According to r2SCAN, LaGa3 (I4/mmm) (on the lattice of YGa3) has an electronic DOS in a window of about ±0.4 eV centered on the Fermi energy of 0.556 states/eV per atom. At the HSE06 level, Y2Ag2ZrTiS8 (C2/m) shows a calculated bandgap energy of 1.14 eV. At the HSE06+D3(BJ) level, AsAt3 (R-3, no. 148) shows an effective mass of electrons of 0.23 m_0. At the EAM (force field) level, WPt5 (P-62m, no. 189) shows a Hill-averaged shear modulus GH of 42.51 GPa, a Young's modulus E in the Hill approximation of 120.1 GPa, a C11 of 313.7 GPa, a C12 of 216.7 GPa, a C13 of 167.6 GPa and a C33 of 329.1 GPa. At the r2SCAN+rVV10 level, CSe2 (P42/mnm, no. 136) (P42/mnm starting geometry) shows a formation energy of 0.70 eV/atom. At the LDA level, Mg2Ge3 (Pnnm, no. 58) shows an atomic volume of 19.9 Å³ per atom. At the v2-sregTM level, 1T-ZrTe2 (P-3m1) shows an electronic DOS in a window of about ±0.2 eV centered on the Fermi energy of 0.273 states/eV per atom and an average Fermi velocity of 4.021 10⁵ m/s. At the r2SCAN level, KGaTe2 (I-42d) shows a formation energy of -0.81 eV/atom.